DFT results

Crystal	Symmetry	System	Method	Remark	Result
Rh	Fm-3m, cubic	relaxed [111] tensile loading at a fixed hydrostatic pressure of −2 GPa, stress and strain measured from equilibrium at that pressure	DFT (r2SCAN)	run without spin, though a magnetic state lies lower at the highest stress; past the first instability in r2SCAN	length of the most stretched Rh–Rh bond at 25% tensile strain 3.134 angstrom
gas-phase dissociation MgCl(NMe2)⁺ → Mg(NMe2)⁺ + Cl	-	-	ωB97M-V//ωB97X-D3(BJ)	not checked against measurements; a ground state's spin is unsure	reaction energy for dissociation at 0 K 4.17 eV
the aqueous cleavage of the Si-C bond of SiF3-CH3 (a cluster model of a low-k organosilicate) by acid hydrolysis with H3O⁺	-	1 further explicit water, etchant at 1 mol/L, associative path	PBE0-D3(BJ)/SMD//B3LYP-D4	this method missed its lab check; with so few waters the separated reactants lie too high, so the etchant seems too reactive	activation free energy at 25 °C (largest rise from the reactants or any earlier minimum) 201.3 kJ mol⁻¹; log10 k (Eyring, per bond, k in s⁻¹, 25 °C, 1 M etchant) -22.5
α-quartz SiO2	P3_221, trigonal	vanadium-on-Si substitution, charge-state-specific ground-state geometry	hybrid DFT (HSE06)	the supercell may bias an open shell's anisotropy; not checked against measurements	strain derivative of the formation energy in charge state 0 under tensile biaxial strain in the (001) plane -51 meV/%; strain sensitivity of the defect formation energy under [100] uniaxial tensile stress, signed minimum over orientations (q = 0) -35 meV/%; maximum ∂E_form/∂ε over orientations, uniaxial tension along [100] with lateral relaxation, charge state 0 -3 meV/%
clean β-Si3N4(0001) surface	-	P atom (bonded to 3 H, and to Si of the surface) of intact adsorbed PH3, adsorbed at an areal density of 0.67/nm²	r²SCAN ΔSCF on r²SCAN+rVV10 geometries	its lab check passed, but had no case like this; the surface is metastable, as it has a lower form; at best metastable, as a reacted form is lower	P 2p3/2 XPS peak position on a binding-energy scale zeroed at the adsorbate-free surface's vacuum level and calibrated with one measured line 137.58 eV
monoclinic (P21/c) HfO2 with Dy on 18.8% of the cation sites and compensating vacancies on 4.69% of the O sites	-	stress-free, one quasi-random Hf26Dy6O61 cell	DFT (r2SCAN)	not checked against measurements; the polar phase is strongly distorted	energy difference from the polar Pca2_1 phase, E − E(Pca2_1) -17.1 meV per formula unit
the intermediate in the aqueous oxidation of the Ge-Te bond of GeH2(OH)-TeGeH3 (a cluster model of GeTe) by Br2	-	3 further explicit waters, etchant at 1 mol/L, multistep oxidation; at this point: with the bond whole	ωB97M-V/SMD//B3LYP-D4	-	Wiberg index of the scissile Ge–Te bond to the leaving group 0.81; q_IAO(central Ge) 0.85 e; IAO charge on the leaving Te 0.51 e
amorphous Al2O3 with 7.2 OH groups/nm²	-	surface O atom (bonded to H and 2 Al; donating an H bond to O; 2.5 Å below the adsorbate-free surface's top heavy atom) beside intact adsorbed TiF4, adsorbed at an areal density of 0.90/nm²	HSE06 ΔSCF on r²SCAN+rVV10 geometries	its lab check passed, but had no case like this; one small patch, and a learned potential made the glass; the surface is metastable, as it has a lower form; partly dissociated, with a bond stretched by over 18%; a bond of the surface opens	O 1s XPS peak position on a binding-energy scale zeroed at the adsorbate-free surface's vacuum level and calibrated with one measured line 538.12 eV; O 1s chemical shift referenced to the substrate's own O 1s line 2.13 eV
gaseous BOF	-	name: fluorooxoboron	PBE0-D3(BJ)//ωB97X-D3(BJ)	not checked against measurements	first vertical ionization energy 13.36 eV; AIE 12.89 eV
gas-phase reaction NiHBr → Ni + HBr	-	-	r²SCAN-D4//PBE0-D3(BJ)	not checked against measurements; the saddle lies below the separated products; the program warned about an electronic state	enthalpy of activation, ΔH‡, at T = 298 K for one step 174.1 kJ mol⁻¹
bare W(110)	-	reaction HfCl4 → HfCl3* + Cl* at a full inhibitor layer of benzenethiol (bound by PhSH → C6H5* + S* + ½ H2; 2.0 per nm²), 1.48 nm² cell	r²SCAN+rVV10	-	Hf–Cl distance between the reacting atoms in the transition state 3.38 angstrom; Cl–W distance between the reacting atoms in the transition state 2.44 angstrom
an isolated pair of neutral Mg and Kr atoms	-	lowest electronic state found, relative to the separate atoms	scalar-relativistic LDA	not checked against measurements	two-body interaction energy at 3 Å separation 0.093 eV; two-body interaction energy at 3.25 Å separation 0.006 eV; two-body interaction energy at 3.5 Å separation -0.033 eV; two-body interaction energy at 3.75 Å separation -0.045 eV
Ta diffusion in bulk hcp Ru	-	-	DFT (PBEsol)	the same calculation in r2SCAN missed its lab check	Em(Ta_Ru–V_Ru) 2.44 eV
wurtzite GaN alloyed with Dy at 33.3% of the cation sites	-	unstressed, disorder represented by a single Ga32Dy16N48 quasirandom cell	DFT (r2SCAN)	not checked against measurements	longitudinal wave velocity along the c axis at constant electric displacement 5.82 km s⁻¹
4H-SiC	P63mc	B on C's site next to a vacancy of C, in its lowest form at each charge	DFT (r2SCAN)	not checked against measurements	relaxation volume in charge state -1 with the Fermi level at the valence band maximum 3.0 Å3; relaxation volume in charge state -1 with the Fermi level at the conduction band minimum 2.6 Å3; linear strain dependence of the formation energy under in-plane biaxial tension on (001), defect charge -1, Fermi level pinned at the valence band edge -14 meV/%; strain sensitivity of the defect formation energy under [100] uniaxial tensile stress, signed minimum over orientations (q = -1, Fermi level at VBM) -81 meV/%; max. dE_f/dε over orientations (uniaxial stress ∥ [100], tensile ε > 0, q = -1, EF = E_VBM) 131 meV/%
the gas-phase dissociative electron attachment e⁻ + C2HCl3 → CHClCCl⁻ (as loosely held pieces) + Cl	-	parent molecule: trichloroethylene	CCSD(T)//ωB97X-D3(BJ)	not checked against measurements	thermochemical threshold Eth(0 K) 0.78 eV